{"formula": "wurtzite-type GaN with scandium on 25% of the cation sites, segregated to every second (0001) plane", "case": "no applied stress, Ga36Sc12N48 supercell, polarization reversed uniformly by way of the layered hexagonal phase", "xc": "LDA", "remark": "not checked against measurements", "barrier height for polarization switching [meV per formula unit]": 269.9, "energy difference between the reversed and initial states at fixed dopant positions [meV per formula unit]": 0.1}
{"formula": "polar orthorhombic (Pca21) HfO2 with Ce on 3.12% of the cation sites", "case": "stress-free, one quasi-random Hf31CeO64 cell, uniform polarization reversal through the tetragonal structure", "xc": "HSE06 on r²SCAN+rVV10 geometries", "remark": "not checked against measurements", "barrier height for polarization switching [meV per formula unit]": 73.1}